Calculated properties

DFT-r2SCAN gives the (110) surface plane of Ga$_4$Pt (No. 68) (d$_{slab}$ = 10.1 Å) a work function Φ of 4.18 eV.